crystal & symmetry & system & theory & remark & result \\
\hline
Ru(0001), with a quarter layer of O in hcp hollows (2×2) & - & band of the Ru-F stretch of F bonded to Ru and W (mixed with the skeletal bend at W bonded to five F and O; 2 modes per cell) at the reacting site after the step WF6 → WF5* + F*, 1.0 nm² cell & r2SCAN+rVV10 & not checked against measurements; the product may have lower forms & out-of-plane IR intensity per cell 1.1 km/mol \\
orthorhombic Hf0.5Zr0.5O2 between TiN(111) electrodes & - & Zr atom (bonded to 6 O at 2.07 to 2.31 Å and 1 F at 2.16 Å; bonded to the added F; 2.8 Å into the orthorhombic Hf0.5Zr0.5O2 from the electrode's outer plane that the polarization points towards) at interstitial F (1.1 Å outside the electrode's outer plane that the polarization points towards) in a stack & DFT (r2SCAN) & one small model of the interface; the stack's own moments are left out & zirconium net charge from Bader partitioning of the ground-state density 2.61 e; electron gain on the core-hole atom in bands within about 1 eV of the Fermi level 1.22 \\
Sc-doped polar orthorhombic HfO$_2$ (Pca2₁) with Sc on 6.25% of cation sites and charge-compensating vacancies on 1.56% of O sites & - & (111)-oriented film at +2% epitaxial strain, biaxial, one Hf$_{30}$Sc$_2$O$_{63}$ special quasirandom structure, uniform switching through the Pbcm phase, oxygen ions passing through the cation planes & HSE06 on r2SCAN+rVV10 geometries & not checked against measurements & polarisation switching barrier 201.8 meV per formula unit \\
α-quartz SiO2 & P3221 & Ga on Si's site next to interstitial Li, in its lowest form at each charge & HSEsol & not checked against measurements & lowest principal elastic dipole moment at charge 0 (positive sign: defect expands the lattice) 1.2 eV; intermediate principal elastic dipole component, charge 0 (sign convention: positive = expansive) 1.8 eV; largest principal value of the elastic dipole tensor in charge state 0 (positive for lattice expansion) 6.0 eV \\